DFT results

At the HSE06 level, Mg2ZnN2 in I4/mmm, tetragonal shows an average volume per atom of 16.0 Å^3/atom.

According to r²SCAN, LiTiPd6 in Fm-3m, cubic (spin-orbit: if heavy) has a phonon-limited resistivity at room temperature along the most conductive direction (r2SCAN, with any spin-orbit correction) of 22.41 micro-ohm cm, a r2SCAN electrical resistivity anisotropy ratio (max/min, including any SOC correction) of 1.00, a ρ_ph(77 K) from Ziman's resistivity formula of 4.20 micro-ohm cm, a phonon-limited TCR at room temperature (r2SCAN, including any SOC correction) of 0.351 % per K, an electron transport relaxation time τ_tr at room temperature (Drude model, r2SCAN, incl. any SOC correction) of 9.7 fs and a plasma frequency ω_p (r²SCAN, with any spin-orbit correction) of 4.73 eV.

At the Eliashberg theory (on r2SCAN's linear response, with PBEsol's spin-orbit correction) level, SrAu3Al4 in P4/mmm, tetragonal shows a r2SCAN λ⟨ω²⟩ with spin-orbit correction where applied of 169 meV² and a logarithmic average phonon frequency ω_log in r2SCAN, including any spin-orbit correction of 14.0 meV.

At the r2SCAN+U level, BiCu3Co4O12 in Im-3, cubic shows a density ρ of 7.56 g/cm³ and an E_hull (compound itself excluded from the hull) of 35 meV per atom.